compound & space group & system & theory & remark & result \\
\hline
cubic Sc2O3 & No. 206 & hydrogen–hydrogen complex (H_i–H_i) & HSE06 & - & association energy for Fermi level at the host's own trapped hole's level (positive means attraction) -0.21 eV; association energy for E_F at midgap (positive means attraction) -0.21 eV; association energy for E_F at the CBM (positive means attraction) -0.11 eV; association energy for neutral defects (positive means attraction) 3.69 eV \\
orthorhombic ZrCaO3 & - & fluorine substituting for oxygen, 8d: 0.2, 0.56, 0.7 & r2SCAN with HSE06 band edges & further charges may be stable & number of singly occupied orbitals in the +1 charge state 0.00; number of singly occupied orbitals in the 0 charge state 1 \\
Cu2(OH)3Cl & P21/m & (20-1) surface, ending in 2 O over H, from the bulk band edges & r2SCAN+rVV10 & - & ionization potential (IP) 6.05 eV \\
rhombohedral AlZnAsS & No. 160 & arsenic vacancy defect & r2SCAN with HSE06 band edges & further charges may be stable & (+/3+) thermodynamic transition level above the valence band edge 0.25 eV; (+/3+) thermodynamic transition level below the conduction band edge 2.02 eV; (-/+) thermodynamic transition level above the valence band edge 1.22 eV; (-/+) thermodynamic transition level below the conduction band edge 1.05 eV \\
HfZrO4 & Pc & Al on Zr's site next to Si on Hf's site, an ordered alloy & HSE06 & some electrons of Al_Zr–Si_Hf(-2) may be the host's own & association energy for (Al_Zr–Si_Hf)′′ formed from Al_Zr′ + Si_Hf′ (positive means attraction) 0.24 eV \\
triclinic GaLu5S9 & No. 2 & magnesium substituting for gallium, in the growth limit that most favours this defect & r2SCAN with HSE06 band edges & - & ΔE_f(q = +3) with the Fermi energy at the VBM 0.47 eV; ΔE_f(q = +2) with the Fermi energy at the VBM 0.98 eV; ΔE_f(q = +1) with the Fermi energy at the VBM 1.32 eV; ΔE_f(q = 0) with the Fermi energy at the VBM 1.44 eV; ΔE_f(q = -1) with the Fermi energy at the VBM 2.08 eV \\
X2-Lu2SiO5 & C2/c & O vacancy, site 8f at 0.09 0.49 0.14 & HSE06 & further charges may be stable & (0/2+) thermodynamic transition level above the valence band edge 3.60 eV; (0/2+) thermodynamic transition level below the conduction band edge 2.65 eV \\
orthorhombic ZnBaTe2O7 & No. 40 & carbon substituting for oxygen, 4b position, fractional coordinates 0.25, 0.48, 0.97, optimal growth conditions for forming the defect & r2SCAN with HSE06 band edges & further charges may be stable & midgap formation energy 5.08 eV \\